Calculated properties

According to r2SCAN on r2SCAN+rVV10 geometries, a C atom (in C4H9AlO; bonded to 2 H and Al) of the adsorbed product of the step O-AlMe(OiPr)* + H → O-Al(OiPr)(CH2)* + H2 (earlier: AlMe2(OiPr) monomer binds at O-H and loses Me as CH4) on α-cristobalite SiO2 (101) with silanol number α_OH = 4.9 nm⁻² (single silanols) (adsorbed at a surface density of 0.61 × 10¹⁴ per cm²) (remark: the product may have lower forms) has a ground-state Bader charge of C of -0.81 e, a Q_Bader of C (final state, incl. core-hole charge) of -1.01 e, a spin magnetic moment localised on the carbon site in the ground state (GS) of 0.44 μB, a C local magnetic moment (spin part, with core hole) of 0.63 μB and a change in adsorbate Bader electron population from the ground state to the core-hole state (overestimates electron transfer) of 0.14.